Computed values

trigonal Al2LaBaGe2 in P-3m1, No. 164, neutral La monovacancy (VLa), 54-atom simulation cell by DFT (PBEsol) -> DOS within ~0.4 eV of EF 0.453 states/eV per atom
Ba4Ta2O9 in P63/m, Bi substituting for Ta, 1 in 4 by optB88-vdW (remark: doubtful: it includes the strain energy of another functional's geometry) -> substitution energy 8.94 eV
tetragonal Sn3In12Mg in P4/mmm, No. 123, neutral In monovacancy (VIn) (site 2 of 5), 32-atom simulation cell by r2SCAN+rVV10 -> DOS within ~0.4 eV of EF 0.437 states/eV per atom
tetragonal Ag2MgGeTe4 in I-42m, No. 121, neutral Mg antisite on the Ge site (MgGe), 32-atom simulation cell by DFT (r2SCAN) (remark: doubtful: the moment doesn't fit the electron count, so bands are partly filled on this k-mesh) -> net spin magnetization integrated over the cell 0.686 μB, largest on-site spin moment 0.053 μB